Calculated properties

Cr₂TiSe₆ (C2/m) by r2SCAN+rVV10 -> resistivity times mean free path along worst axis 64.5 ×10⁻¹⁶ Ω m², spin polarisation of current -19 %
Rh3Zn2Sn (P-3m1) by DFT-r2SCAN -> resistivity times mean free path along worst axis 26.5 ×10⁻¹⁶ Ω m²
Zr₃RhGa₃ (Cmcm) by DFT-r2SCAN -> resistivity times mean free path along worst axis 22.4 ×10⁻¹⁶ Ω m²
SrCaMg₂Au₄ (R3̄m) by DFT-r2SCAN -> resistivity times mean free path along worst axis 25.7 ×10⁻¹⁶ Ω m²
MnPtAl (P6₃/mmc) by DFT-r2SCAN -> resistivity times mean free path along worst axis 11.8 ×10⁻¹⁶ Ω m², spin polarisation of current 34 %
Ba₅Ni₂ (C2/c) by DFT-r2SCAN -> resistivity times mean free path along worst axis 68.8 ×10⁻¹⁶ Ω m²
La₂Ir (Pnma) by DFT-r2SCAN -> resistivity times mean free path along worst axis 27.8 ×10⁻¹⁶ Ω m²
Sc₅CoAl₄ (P4/mmm) by DFT-r2SCAN -> resistivity times mean free path along worst axis 38.5 ×10⁻¹⁶ Ω m², spin polarisation of current 24 %
BaIr3Zn2 (P6/mmm) by DFT-r2SCAN -> resistivity times mean free path along worst axis 15.0 ×10⁻¹⁶ Ω m², spin polarisation of current 21 %
Pd2AgB (R3m) by DFT-r2SCAN -> resistivity times mean free path along worst axis 15.6 ×10⁻¹⁶ Ω m²
PtGaAl₄ (I4₁/amd) by DFT-r2SCAN -> resistivity times mean free path along worst axis 17.1 ×10⁻¹⁶ Ω m²
Zr₂TiZn₆ (P6/mmm) by DFT-r2SCAN -> resistivity times mean free path along worst axis 25.8 ×10⁻¹⁶ Ω m²
YPd₂GeSi (P4/nmm) by DFT-r2SCAN -> resistivity times mean free path along worst axis 17.4 ×10⁻¹⁶ Ω m²
RhIr (C2/m) by DFT-r2SCAN -> resistivity times mean free path along worst axis 6.60 ×10⁻¹⁶ Ω m²
TbNpPo₄ (Imm2) by r2SCAN+rVV10 -> resistivity times mean free path along worst axis 123 ×10⁻¹⁶ Ω m², spin polarisation of current -21 %
WCr2Rh9 (R3m) by DFT-r2SCAN -> resistivity times mean free path along worst axis 14.7 ×10⁻¹⁶ Ω m², spin polarisation of current -9 %
Fe₂Rh₉Zn (P4/mmm) by DFT-r2SCAN -> resistivity times mean free path along worst axis 13.4 ×10⁻¹⁶ Ω m²
Ba₂Au₃Ga (Pmm2) by DFT-r2SCAN -> resistivity times mean free path along worst axis 23.1 ×10⁻¹⁶ Ω m²
Sr₂Pd₆SiB (R3̄m) by DFT-r2SCAN -> resistivity times mean free path along worst axis 24.1 ×10⁻¹⁶ Ω m²
La₆ZnSe₅ (C2/m) by r2SCAN+rVV10 -> resistivity times mean free path along worst axis 32.3 ×10⁻¹⁶ Ω m²
Mn4Pd3Au8 (P4/mmm) by DFT-r2SCAN -> resistivity times mean free path along worst axis 15.6 ×10⁻¹⁶ Ω m², spin polarisation of current 43 %
Sr₂Mg₅Al₅ (Pmmm) by DFT-r2SCAN -> resistivity times mean free path along worst axis 21.9 ×10⁻¹⁶ Ω m²
Au₁₄GaGe (Amm2) by DFT-r2SCAN -> resistivity times mean free path along worst axis 15.2 ×10⁻¹⁶ Ω m²
BaHfZn₄ (P6/mmm) by DFT-r2SCAN -> resistivity times mean free path along worst axis 47.5 ×10⁻¹⁶ Ω m²
HfGaAl (Imma) by DFT-r2SCAN -> resistivity times mean free path along worst axis 45.2 ×10⁻¹⁶ Ω m²
ZnPtTaO₆ (P4₂nm) by DFT-r2SCAN -> resistivity times mean free path along worst axis 120 ×10⁻¹⁶ Ω m², spin polarisation of current -93 %
VCr (Imma) by DFT-r2SCAN -> resistivity times mean free path along worst axis 10.9 ×10⁻¹⁶ Ω m²
FeRhAu (Cmcm) by DFT-r2SCAN -> resistivity times mean free path along worst axis 15.7 ×10⁻¹⁶ Ω m², spin polarisation of current 64 %
LaZrIn₂ (Pmmm) by DFT-r2SCAN -> resistivity times mean free path along worst axis 31.0 ×10⁻¹⁶ Ω m², spin polarisation of current 15 %
CaY₃Ag₄ (P4/mmm) by DFT-r2SCAN -> resistivity times mean free path along worst axis 12.8 ×10⁻¹⁶ Ω m²
Fe2Pt8Au (C2/m) by DFT-r2SCAN -> resistivity times mean free path along worst axis 16.0 ×10⁻¹⁶ Ω m², spin polarisation of current 34 %
MgPdAl (Imma) by DFT-r2SCAN -> resistivity times mean free path along worst axis 22.1 ×10⁻¹⁶ Ω m²